{"formula": "Ni3AuSn2 intermetallic", "sg": "P6/mmm", "case": "P6/mmm configuration, 33% heteroatomic pairs", "xc": "vdW-DF-cx", "remark": "doubtful: it includes the strain energy of another functional's geometry", "formation energy [eV per atom]": -0.08}
{"formula": "sodium bismuth sulfide (NaBiS2)", "sg": "R3m", "case": "R3m configuration, 55% heteroatomic pairs", "xc": "hybrid DFT (HSE06)", "formation energy [eV per atom]": -0.71}